At the SevenNet-0 (machine-learned potential) level, the (010) surface of CsBr3 (Pnma) (6.5 Å film) shows a surface energy of 0.0 J/m².

According to DFT (PBEsol), CuGeSiP₃(010) (Cm) (5.6-Å-thick slab) has a surface energy of 0.9 J/m².